First-principles data

crystal, symmetry, method, result
ordered Sc0.75Al0.125In0.125N, P2, TPSS, hole effective mass mh* harmonically averaged over directions 0.451 mₑ
scandium aluminum nitride (Sc5AlN6), C2/m, DFT-PBE, atomic volume 11.1 Å3/atom